Compound; Symmetry; System; Theory; Result
orthorhombic CoGaAl; #63; -; DFT (r2SCAN); mean atomic volume 14.6 Å3/atom
SbAs; R-3m; start: HSE06; G0W0@HSE06 with spin-orbit coupling; "classification margin from one-shot GW 0.38 eV; signed inversion gap at the G0W0 level (negative when bands are inverted) -1.94 eV; lasting inversion energy E_inv at the G_0W_0 level -0.38 eV"